Computed values

* cyclo[C(C(C)2)CHCHC(CH2)CHCH] adsorbed on Ru(0001): rev-vdW-DF2 shortest adsorbate-to-substrate C–Ru bond distance 1.99 Å, longest C–C bond in the adsorbed species 1.50 Å